Rb2NaIrO6 in Fm-3m
functional: r2SCAN
n(589 nm): 2.432
n(193 nm): 2.448

B5N3Sb2 in Imm2
functional: mBEEF
remark: doubtful
n(589 nm): 1.217